Calculations on ScInAlGaO6 (R3, #146) with HSE06 (remark: doubtful: it includes the strain energy of another functional's geometry) yield an energy of mixing from ScInGa2O6 and ScInAl2O6 in the R3 structure of 0.114 meV/atom.